Computed values

LDA run on Cl6 In2 Zr1 (P3̄1m, No. 162) finished: formation energy = -1.54 eV per atom
PBEsol run on Ca2Ir3Pb (R-3m) finished: formation energy = -0.23 eV per atom
PET-OMat-S (machine-learned potential) run on Co1 Ir1 Os4 Si2 (P4̄m2, No. 115) finished: formation energy = 0.02 eV per atom
optB86b-vdW run on Ag2 Cu1 Sb1 Te4 (I4̄, No. 82) (remark: doubtful: it includes the strain energy of another functional's geometry) finished: formation energy = 0.03 eV per atom